We ran rev-vdW-DF2 on one Zr atom on a free-standing 1H-TaS2 sheet with an isolated Ta vacancy (adsorption site, 47-atom periodic sheet) and found that its adatom-side work function is 5.01 eV.

We ran r2SCAN+rVV10 on an m-HfO2 (001) slab in vacuum (P21/c, 6 cation layers) (with 1 × (2 N in place of 3 O) per side per cell, in-plane cell area 26 Å²) (remark: not checked against measurements) and found that its CN_eff (cation layer 1 from the surface, two-face average) is 4.9, its CN_eff (cation layer 2 from the surface, two-face average) is 6.0 and its CN_eff (cation layer 3 from the surface, two-face average) is 6.8.

When a surface N atom (bonded to 2 H and Al, and to Al of the adsorbate; donating an H bond to N; level with the adsorbate-free surface's top heavy atom) beside the adsorbed product of the step N-H* + N-AlEt2* → (N)2AlEt* + C2H6 (earlier: AlEt3 monomer binds at N-H and loses Et as C2H6) on (NH2 + H)/AlN(10-10) (one Al-NH2 bond per top Al, one N-H bond per top N) (adsorbed at an areal density of 1.08/nm²) is calculated with r2SCAN+rVV10 (remark: the product may have lower forms), the min. N-H bond distance is 1.02 Å, the longest N–H bond is 1.03 Å, the interatomic distance between bonded N and Al atoms is 1.89 Å, the N(surface)-Al(adsorbate) bond distance is 1.91 Å and the H···N distance as donor D in D–H···N is 1.93 Å.

When the reaction IrI(CO)(g) + e⁻ → Ir(CO)⁻(g) + I(g) is calculated with PBE0-D3(BJ)//ωB97X-D3(BJ) (remark: not checked against measurements; a ground state's spin is unsure), the thermochemical threshold Eth(0 K) is 1.26 eV.

We ran ωB97M-V/SMD//B3LYP-D4 with no outer waters on the dication [Sn(C6H5N3)(H2O)3]²⁺ in water (distorted seesaw, singlet, ligand bound by 1 ring N, protonated at ring N; ligand, in any protonation state: benzotriazole) and found that its Sn charge in Knizia's intrinsic atomic orbital scheme is 1.24 e, its intrinsic atomic orbital charge on the benzotriazole ligand is 0.31 e, its average net charge per water ligand from IAO population analysis is 0.15 e and its highest IAO charge on any H atom is 0.444 e.

When the gas-phase dissociation Al(EtCp)Me2⁻ (rearranged) → Al(EtCp)Me + CH3⁻ is calculated with ωB97M-V//ωB97X-D3(BJ) (remark: not checked against measurements; the ion is at best metastable), the reaction energy for dissociation at 0 K is 3.15 eV.

We ran PBE0-D3(BJ) on the gas-phase reaction As(OEt)3 → As(OEt)2 + OEt and found that its d(As-O) to the leaving ligand in the reactant is 1.790 Å, its cumulative Wiberg-Mayer bond order of the leaving ligand to the remaining fragment is 0.77, its relaxed bond force constant k_relaxed for the bond that dissociates is 328 N/m, its Bader charge of the leaving ligand in the reactant is -0.61 e and its vertical bond dissociation energy, electronic energy only is 334 kJ mol⁻¹.

When the fragmentation of Ru(0001)-bound SiN(C(CH3)(NCH3))(CH3) into adsorbed atomic silicon and adsorbed N,N'-dimethylacetamidinate (Me-amd) (Me-amd: N,N'-dimethylacetamidinate) is calculated with rev-vdW-DF2, the transition-state N–Si bond length for the bond being broken is 2.76 Å, the ν‡ (magnitude of the imaginary frequency, fixed slab) is 89 cm^-1, the transition-state net Bader charge of the adsorbate is 0.12 e and the ZPE difference between transition state and initial state is -0.01 eV.

When wurtzite Al0.75Sc0.25N:O with 6.25% anion-site substitution and 2.08% of cation sites vacant for charge compensation ((0001) thin film under -2% biaxial strain, one quasirandom Al35Sc12N45O3 supercell) is calculated with r2SCAN+rVV10, the effective coordination number around O is 2.8 and the mean bond distance of O to its bonded neighbours is 1.865 Å.

When the reaction Ir(acac)3(g) + Al(C2H5)3(g) → IrAl(s) + 3 CH2CCHCCH(g) + 3 C2H4(g) + 6 H2O(g) (acac: acetylacetonate) is calculated with ωB97M(2) with measured sublimation enthalpies and rev-vdW-DF2's formation energy of the solid (remark: the same calculation in ωB97M-V missed its lab check), the reaction enthalpy at 298 K is 11.32 eV.

We ran r2SCAN-D4//PBE0-D3(BJ) on the gas-phase reaction Se(OMe)2 → SeH(OMe) + HCHO (remark: not checked against measurements) and found that its enthalpy of activation, ΔH‡, at T = 298 K for one step is 162.5 kJ mol⁻¹.

We ran r²SCAN on S substituting for Ni at the (110) twin boundary in MnP-type NiSi (one solute atom per 0.68 nm²) (remark: not checked against measurements; the fracture surfaces are metastable) and found that its ΔW_sep per solute atom (Rice-Wang), as-cleaved solute site, negative for embrittlement is -2.18 eV, its ΔW_sep per unit area, no solute redistribution after cleavage is -0.51 J m-2 and its surface binding energy of the solute with respect to a substitutional site in bulk NiSi, solute left in place on cleavage, negative for binding is -2.78 eV.

When the reaction O-H* + HfCl4 → O-HfCl3* + HCl on hydroxylated hexagonal La2O3(0001), with 10.0 OH per nm² (1.20 nm² cell) is calculated with rev-vdW-DF2//r2SCAN+rVV10 (remark: r2SCAN+rVV10 missed its lab check on barriers; a higher saddle may lie on the way; includes a rearrangement of the surface; other bonds change too; the saddle may be that of another motion; the slab has a lower form; the surface has many forms, and lower ones may exist), the reaction barrier from the adsorbed state is 1.35 eV.

We ran a collision-limit estimate on ωB97M(2)//PBE0-D3(BJ) on the gas-phase reaction CI → C + I (remark: not checked against measurements) and found that its upper-limit estimate of log10(k∞ / s⁻¹) at T = 200 °C is -13.0, its upper-limit estimate of log10(k∞ / s⁻¹) at T = 300 °C is -8.1 and its upper-limit estimate of log10(k∞ / s⁻¹) at T = 400 °C is -4.7.

When an added Zn atom in a-SiCN:H (H content 21 at.%) (q = 0, average of the lowest-energy sites of the cells) is calculated with DD-PBE0 on r2SCAN geometries (remark: not checked against measurements; the glass is a bond-switching model; the guest binds to a flaw of the glass in some cells), the E_sol vs. isolated Zn atom is -1.16 eV.

We ran scalar-relativistic ωB97M-V on an isolated pair of neutral N and Ne atoms (lowest electronic state found, relative to the separate atoms) (remark: not checked against measurements) and found that its E_int at R = 2.2 Å is 0.255 eV, its E_int at R = 2.4 Å is 0.106 eV and its E_int at R = 2.6 Å is 0.040 eV.

When the gas-phase reaction GeMe3(iPr) → GeMe3 + iPr is calculated with r2SCAN-D4//PBE0-D3(BJ), the bond dissociation enthalpy at 298 K is 276.3 kJ mol⁻¹.

We ran ωB97M-V//ωB97X-D3(BJ) on the gas-phase dipolar dissociation e⁻ + Fe(CO)4(PH3) → Fe(CO)3(PH3)⁻ + CO⁺ + e⁻ (remark: not checked against measurements) and found that its thermochemical threshold Eth(0 K) is 14.13 eV.

We ran DD-PBE0 on HSE06 geometries on N on O's site next to N on O's site in α-Al2O3 in R-3c (charge +1, spin 1/2, about C1 symmetry, nucleus: O with 4 Al at 1.85 to 2.00 Å, 2.68 Å from the atom with the most spin) and found that its ¹⁷O A_iso is -9.16 MHz, its anisotropic part b of the ¹⁷O hyperfine interaction (A∥ = a_iso + 2b) is -3.96 MHz, its ¹⁷O NQCC is 2.33 MHz and its N↑ − N↓ in the atom's Voronoi cell is 0.021 electrons.

When the reaction Si-O + NH3 → Si-NH2 + H-O of one molecule with one Si-O bond in Si40O70 model of amorphous SiOₓ with x = 1.75 (one scissile bond of 1.63 Å selected for a low-lying transition state, with 4 O around the target Si and 2 Si around the leaving O, whose other bond is at 140° to it) is calculated with transition-state theory on r2SCAN+rVV10 (remark: not checked against measurements; the glass is a bond-switching model; no tunnelling or back reaction), the log10 prefactor (s⁻¹, incl. ZPE term, 900 °C) is 13.3.

When the N_{O}–H_{i} complex in rutile GeO2 in P42/mnm (charge +1, spin 1/2, about Cs symmetry, nucleus: O with 3 Ge at 1.89 to 1.92 Å and 1 H at 2.14 Å, 2.67 Å from the atom with the most spin, mean of 2 alike) is calculated with HSE06, the ¹⁷O A_iso is -7.56 MHz, the anisotropic part b of the ¹⁷O hyperfine interaction (A∥ = a_iso + 2b) is -3.77 MHz, the ¹⁷O NQCC is 7.75 MHz, the EFG asymmetry parameter η is 0.12, the N↑ − N↓ in the atom's Voronoi cell is 0.020 electrons and the s-orbital spin population in the atom's PAW sphere is 0.001 electrons.

When interstitial P in 3C-SiC in F-43m is calculated with DD-RSH-CAM (remark: the guest may have taken a host atom's site), the shortest P–C bond length, q = +3 is 1.78 Å.

We ran HISS on oxygen vacancy in amorphous Ga–Zn–O (Ga:Zn = 5:1) (number of atoms: 174, sample index: 1, Fermi level: CBM, reference: ½O2) (remark: a learned potential made the glass; not checked against measurements) and found that its defect formation energy at the lowest-energy site, q = 0 is 3.17 eV.

When the Fe_{Si} defect in Si (charge +1, spin 3/2, about Cs symmetry, nucleus: Si with 4 Si at 2.36 to 2.37 Å, 5.98 Å from the atom with the most spin, mean of 2 alike) is calculated with DD-PBE0 on HSE06 geometries (remark: not fully relaxed; may be spin-contaminated; not a gapped ground state in this method; sensitive to the k-mesh), the N↑ − N↓ in the atom's Voronoi cell is -0.013 electrons.